Simulation summary

ωB97M-V/C-PCM//B3LYP-D4 gives the aqueous reaction Cl2 + Si2H6 → SiH3Cl + SiH3Cl (undissociated molecules at 1 mol/L in pure water, no explicit solvent) (remark: checked against only a few measurements) a Gibbs free energy of reaction at 25 °C of -358.4 kJ mol⁻¹.
r²SCAN+rVV10//rev-vdW-DF2 gives the reaction cyclo[C(CC)CHCHCHCH]* → CHCHCHCHCCC* on Mo(110) precovered with 10.7 O per nm² (1.12 nm² cell) (remark: the same calculation in rev-vdW-DF2 missed its lab check on clean surfaces' barriers; the layer has a lower arrangement that the search missed; the barrier may be far too high, as the path may not begin at the reactant's lowest pose; the layer rearranges into a higher form than its reference, and a lower one may exist) a coverage-induced shift of the transition-state energy from its clean-surface value, both relative to the gas phase of 3.07 eV.
optB88-vdW//rev-vdW-DF2 gives O adatom on Ir(111) precovered with 7.8 Cl atoms per nm² (1.03 nm² cell) (remark: the same calculation in rev-vdW-DF2 missed its lab check on clean surfaces; the layer rearranges into a higher form than its reference, and a lower one may exist; the search may have missed a lower arrangement of the layer) an energy of formation from H₂O(g) and H₂(g) of 1.31 eV and a weakening of adsorption relative to the clean surface (positive if weaker) of 0.92 eV.
HSE06 gives a W-on-Hf substitution complexed with a Si-on-Hf substitution in monoclinic HfO₂ (space group P2₁/c, monoclinic) (net spin 2 μB at charge 0 and 1 μB at charge -1, in a metastable form at charge -1) (remark: the host also self-traps holes; such values missed their lab check) a luminescence band width at 0 K for capture of a hole by the defect with charge -1 of 0.48 eV.
HSE06 on r²SCAN+rVV10 geometries gives polar orthorhombic (Pca21) ZrO₂ with Mg on 3.12% of the cation sites and W on 3.12% of the cation sites (stress-free, one quasi-random Zr30MgWO64 cell, lowest unconstrained path found for polarization reversal in 32 formula units) a calculated band gap Eg (at the transition state) of 4.49 eV.
r2SCAN gives Nb migration by the vacancy mechanism in AuAl2 (space group Fm-3m) (on Al's site, paired with a vacancy of Al) (remark: not checked against measurements; activation energies built on it missed their lab check) a 3D migration barrier of 1.53 eV and a highest saddle-point energy for solute jumps, relative to the most stable solute–vacancy pair of 1.53 eV.
PBEsol on r²SCAN geometries gives Zr-for-W substitution in amorphous Ta₄₀W₃₅Si₂₅ (mean over sites) (remark: not checked against measurements; a learned potential made the glass; only 1 site gave a value; sites were chosen for an easy hop of the host's atom) an Eb(solute–V_W), neighbouring pair, positive for attraction of -0.27 eV, a migration barrier into a neighboring W vacancy of 1.69 eV and an excess activation energy of vacancy-mediated hopping over W's own (hop barrier difference less vacancy binding) of -0.77 eV.
HSE06 gives Ir on Si's site in β-Si3N4 (space group P63/m) (charge -1, spin 1, about Cs symmetry, nucleus: N with 3 Si at 1.71 to 1.75 Å, 4.51 Å from the atom with the most spin, mean of 2 alike) (remark: the ground state is unsure) a ¹⁴N A-tensor eigenvalue of smallest magnitude of 1.74 MHz, a ¹⁴N principal hyperfine coupling constant (middle by magnitude) of 1.76 MHz, a largest-magnitude principal value of the ¹⁴N hyperfine tensor of 2.75 MHz and a core polarisation term of the ¹⁴N isotropic HFCC of -0.24 MHz.
PBEsol ΔSCF on HSE06 geometries gives an O atom (bonded to 3 Al at 1.82 to 1.90 Å; 2.4 Å from the defect's centre; 3.5 Å into the amorphous Al2O3 from the interface) at an O vacancy (charge 0; 2.8 Å into the amorphous Al2O3 from the interface) in a stack of Al2O3 on As-terminated In0.5Ga0.5As(001) (remark: atoms' shifts narrowly missed their lab check; one small model of the interface; the alloy is an ordered stand-in) an O 1s core-level shift with respect to the mean binding energy in the interior of a-Al₂O₃ without the defect of 0.38 eV, an O 1s ΔBE (initial-state part, ref. mean BE inside a-Al₂O₃ without the defect) of 0.74 eV and a final-state contribution to the O 1s core-level shift relative to the mean line inside defect-free amorphous Al₂O₃ of -0.36 eV.
RPBE molecular dynamics gives one impact of a neutral 35 eV Ar atom on GaN(0001) carrying 3 Cl per 4 outermost Ga (incident along the normal, on a line that passes 1.42 Å from Cl 1.8 Å above the top and 0.16 Å from Ga 0.1 Å below the top, slab at 0 K) (remark: not checked against measurements; one trajectory, not a mean) a kinetic energy of the reflected argon atom of 6.86 eV and a scattered Ar energy normalized to its incident energy of 19.6 %.
PBEsol on HSE06 geometries gives a Be-on-Ga substitution complexed with an As antisite on the Ga site in zinc-blende AsGa (charge 0, spin 1/2, about Cs symmetry, nucleus: As with 3 Ga at 2.48 to 2.49 Å and 1 As at 2.52 Å, 4.13 Å from the atom with the most spin, mean of 2 alike) (remark: the isotropic part lacks core polarization; in a test radical the isotropic part was over 25% off the all-electron value) an isotropic hyperfine coupling to arsenic-75 of 86.2 MHz and an axial hyperfine interaction parameter b for ⁷⁵As (where A∥ = a + 2b) of 37.9 MHz.
PBE0-D4//rev-vdW-DF2 predicts that solid Ni(tmeda)(acac)2 (molecular crystal, space group Pc, 2 formula units per primitive cell) (remark: the same calculation in rev-vdW-DF2 missed its lab check on differences between like compounds; melting and decomposition are ignored; this method overstates metal-organics' vapor pressures, on average over tenfold) has a log10 of the vapor pressure in Pa at 25 °C of 1.0, a log10 of the vapor pressure in Pa at 50 °C of 2.4, a log10 of the vapor pressure in Pa at 100 °C of 4.5, a log10 of the vapor pressure in Pa at 150 °C of 6.1 and an equilibrium sublimation temperature at p = 1 Torr of 318 K.